{"formula": "Zr4SnC2As", "sg": "P-6m2, no. 187", "xc": "r2SCAN", "formation energy from the elements [eV atom⁻¹]": -1.05}
{"formula": "CsRbK2CuAs2", "sg": "R3m, no. 160", "xc": "MACE-MPA-0 (machine-learned potential)", "formation energy from the elements [eV atom⁻¹]": -0.36}